compound, space group, functional, remark, net magnetic moment [μB per atom]
tetragonal Pt₂CuAl, "I4/mmm, no. 139", r2SCAN, -, 0.00
CsK2SnBS5, C2/c, r2SCAN+rVV10, -, 0.00
CoAl3Si2O10, Pca21, r2SCAN, -, 0.00
monoclinic VMo₂S₄, "C2/m, no. 12", r2SCAN, -, 0.00
TmFe2Si2, I4/mmm, r2SCAN, 4f moments left out, 0.99
CH3NH3TlGe2Cl6, P1, r2SCAN+rVV10, -, 0.00
tetragonal YZrP₂, "P4/mmm, no. 123", r2SCAN, -, 0.00
RbKPdTeO5, C2/m, r2SCAN, -, 0.00
tetragonal CsSnI₃, -, r2SCAN+rVV10, -, 0.00
HfTa2Co2CuInSn2, P3m1, r2SCAN, -, 0.00
rhombohedral CsSbF₆, "R3̄, no. 148", r2SCAN, -, 0.00
tetragonal KSr₂Nb₃Ru₈Sn₅, "P4/mmm, no. 123", r2SCAN+rVV10, -, 0.00
monoclinic Lu₂BeSiO₆, "P2₁/c, no. 14", r2SCAN, -, 0.00
triclinic Tl₇Sc₉O₂₄, "P1̄, no. 2", r2SCAN, -, 0.00
monoclinic ordered Sc₂Te₀.₅S₂.₅, "C2/m, no. 12", r2SCAN, -, 0.00
triclinic ordered CoSe₀.₃₇₅S₁.₆₂₅, "P1, no. 1", r2SCAN, -, 0.33